Simulation summary

HgBaAsH (space group P4/nmm, No. 129) (-1.5% (001) biaxial strain, out-of-plane dimension fixed) was studied in PET-MAD-S 1.6 (machine-learned potential) (remark: without LO-TO splitting), where its highest phonon wavenumber at q = 0 (without LO–TO splitting) equals 768 1/cm. Ga<sub>3</sub>In<sub>2</sub>P<sub>3</sub>Te<sub>3</sub> (space group Pmm2, No. 25) was studied in SCAN+rVV10 (remark: doubtful: it includes the strain energy of another functional's geometry), where its heat of formation equals -0.32 eV per atom. Within MS-B86bl, CaAgAsO4 (space group Cmcm) (remark: doubtful: it includes the strain energy of another functional's geometry) is found to have a heat of formation of -1.54 eV per atom. Within r²SCAN, VRuHfN<sub>3</sub> (space group Imm2, No. 44) (remark: doubtful: a missing or small moment may come from starting with too little spin, or none) is found to have a density of states N(E) averaged over approximately E<sub>F</sub> ± 0.2 eV of 0.429 states/eV per atom.